Simulation summary

r²SCAN predicts that a Mo_{i} center in monoclinic hafnium dioxide (N↑ − N↓ equivalent to 1 μB at q = +3 and 2 μB at q = +2, higher-lying local minimum at q = +3) (remark: the host also self-traps holes; such values missed their lab check) has a luminescence band width at 0 K for capture of a hole by the defect with charge +2 of 0.50 eV.
r²SCAN gives an Ir_{Si} center in β-trisilicon tetranitride (M_tot = 0 μ_B at q = -3, M_tot = 1 μ_B at q = -4) (remark: an unsure charge correction; such values missed their lab check) a luminescence band width at 0 K for capture of a hole by the defect with charge -4 of 0.47 eV.